DFT results

DFT-PBE run on hcp aluminium(0001) slab (P63/mmc), 11.7 Å film finished: density of states within about 0.2 eV of the Fermi level = 0.421 states/eV per atom
BLYP run on Ru3Ga (P63/mmc) finished: density of states within about 0.2 eV of the Fermi level = 1.407 states/eV per atom, spin polarisation near the Fermi level = 11.90 %, largest spin moment on one atom = 0.221 μB